DFT results

Calculations on LaGaOS₂ in Pbcm with r²SCAN yield a static εr of 22.4.

Calculations on Bi₂SiO₅ in Cmc2₁ with r²SCAN yield a static εr of 34.6. In the lab, it shows a static permittivity of 30 (orthorhombic).

With PBEsol, we obtain for PbBiO2F in P21/m (+1.5% uniaxial strain along [001]) a static εr of 24.5.

Calculations on Ba₂SrCaTe₄ in Cmmm with PBEsol+D3(BJ)-ATM yield a static εr of 13.7.

With PBEsol, we obtain for Na₂LiP in P6₃/mmc (remark: doubtful) a static εr of 12.6.

With r²SCAN, we obtain for Zn₂PAt in I4̄2d a static εr of 13.3.

With PBEsol, we obtain for NaAsCO in R3̄ a static εr of 6.6.

Calculations on ordered Ga₂Te₂.₅S₀.₅ in Cm with PBEsol (remark: doubtful) yield a static εr of 11.0.

Calculations on SrSnO₃ in R3̄c with PBEsol yield a static εr of 28.4. In experiments on SrSnO3 (Pnma), the static permittivity is 12 (ceramic).

With r²SCAN, we obtain for Ag₂GaBSSe₃ in P1 (ε_biax = -1% in the (001) plane) a static εr of 10.4.

With PBEsol, we obtain for 8H-SiC in P6₃mc (under uniaxial strain of -1.5% in the [11̄00] direction) a static εr of 10.5. Experiment gives unstrained SiC (α, wurtzite type) a static permittivity of 10.2 (at 1 MHz).

With r²SCAN, we obtain for K4Pd2TeSe3 in Cm (remark: doubtful) a static εr of 10.0.

With PBEsol, we obtain for Cs₂RbKCl₃F in Pm a static εr of 7.1.

With r²SCAN, we obtain for SrAgSCl in P4/nmm (under uniaxial strain of -1.2% in the [001] direction) a static εr of 28.6.

With PBEsol, we obtain for AlNbO₄ in P2/c a static εr of 23.0. Experimentally, AlNbO4 (C2/m) has a static permittivity of 12 (ceramic, at microwave frequency).

With PBEsol, we obtain for LuMoO₄Cl in P1̄ (ε_biax = -1% in the (001) plane) a static εr of 9.3.

Calculations on BaBeSiO₄ in Cm with r²SCAN yield a static εr of 9.1.

Calculations on SrCdO₂ in Pnma (at the lattice parameters of SrZnO₂) with PBEsol (remark: doubtful) yield a static εr of 12.8.

With PBEsol, we obtain for Na₂CuAsS₄ in I4̄2m (remark: doubtful) a static εr of 9.8.

With PBEsol, we obtain for Be2SiGeP3Sb in P1 (remark: doubtful) a static εr of 13.3.

Calculations on Lu₂CN₂O₂ in P3̄m1 with r²SCAN yield a static εr of 11.2.

Calculations on SrMg₂P₂ in I4/mmm with PBEsol (remark: doubtful) yield a static εr of 34.2.

Calculations on NaLiIn₂O₄ in I4̄ with r²SCAN yield a static εr of 7.2.

With r2SCAN+D3(BJ)-ATM, we obtain for K₂WO₂F₄ in C2/m a static εr of 9.5.

Calculations on KAuO2 in Cmcm (-1.5% biaxial strain in the (001) plane) with PBEsol yield a static εr of 6.1.

With r²SCAN, we obtain for K₂RhO₂F in P3̄m1 a static εr of 7.7.

Calculations on CdBe4S2Se3 in Imm2 with PBEsol yield a static εr of 8.9.

With PBEsol, we obtain for TeO₃ in R3̄c (under uniaxial strain of +2% in the [0001] direction) (remark: doubtful) a static εr of 15.0.

With r2SCAN+D3(BJ)-ATM, we obtain for CuAl₃As₂Te₂ in P4̄m2 (remark: doubtful) a static εr of 10.2.

With r²SCAN, we obtain for Cd₂Zn₄Se₄STe in P1 a static εr of 9.7.

With r2SCAN+D3(BJ)-ATM, we obtain for Na₆OTe₂ in P3̄m1 a static εr of 10.5.

Calculations on BaMgO₂ in P4/nmm with r²SCAN yield a static εr of 19.3.